Simulation summary

[rev-vdW-DF2] reaction Ru(cymene)(chd)* → Ru(chd)* + cymene* on Ru(0001) precovered with 0.6 cymene per nm², 1.59 nm² cell, chd: 1,3-cyclohexadiene, cymene: p-cymene (remark: the barrier may be too high, as the path starts above the reactants' lowest state): Ru–C distance in the transition state, breaking bond = 2.19 Å, modulus of the imaginary harmonic frequency of the transition structure on a rigid slab = 56 cm⁻¹, net adsorbate charge at the transition state from Bader analysis = -0.45 e, ZPVE correction to the forward barrier height = -0.07 eV